DFT results

We ran GGA-PBEsol on LaNbO₈TaY (P2) (+0.75% biaxial strain in the (001) plane) and found that its atomic volume is 12.9 Å³/atom.
When LaP₂Pd₂ (I4/mmm) (+3.6% biaxial strain in the (001) plane) is calculated with rev-vdW-DF2, the electronic density of states near the Fermi level (within about 0.2 eV) is 0.308 states/eV per atom.
When As₂Sb₂SeTe₅ (Pm) is calculated with PBE+D3(BJ), the unit-cell parameter a is 7.124 Å, the lattice constant b is 4.124 Å, the lattice constant c is 9.894 Å, the crystallographic density Dx is 6.525 g/cm3, the mean NN distance is 2.856 Å and the β (conventional cell) is 103.6 °.
We ran CHGNet 0.3.0 (machine-learned potential) on F₄K₂OW (Cmcm) (remark: without LO-TO splitting) and found that its highest phonon wavenumber at q = 0 (without LO–TO splitting) is 744 cm^-1.
When La4Cr2Os4O19 (I222) is calculated with PBE+U, the unit-cell parameter a is 9.006 Å, the lattice constant b is 9.010 Å and the lattice constant c is 9.211 Å.
We ran GGA-PBE on CuMgO₈W₂ (P2) and found that its electronic density of states near the Fermi level (within about 0.4 eV) is 0.213 states/eV per atom, its spin polarization P close to the Fermi level is -83.16 % and its largest single-site spin moment (m_max) is 0.630 μ_B.
When AlGa₂N₄Y (Cm) is calculated with PET-MAD-S 1.6 (machine-learned potential), the formation energy from the elements is -1.02 eV per atom.
When Hf3Ni2Si3 (Cmcm) (-3% biaxial strain in the (001) plane, other dimensions held) is calculated with r²SCAN, the electronic density of states near the Fermi level (within about 0.4 eV) is 0.446 states/eV per atom.
We ran PET-MAD-S 1.6 (machine-learned potential) on GeSn (P6₃/mmc) and found that its energy relative to zinc blende is 310.4 meV per atom.
We ran r²SCAN on Ba₂NbO₆Sc (Amm2) and found that its mh* (harmonic average over directions) is 1.652 m_e.
We ran GGA-PBE on ScFeNiSi3 (I4/mmm) and found that its net magnetic moment μ is 0.00 μB/atom.
When NiPtRu₂ (P3m1) is calculated with GGA-PBE, the formation energy from the elements is 0.03 eV per atom.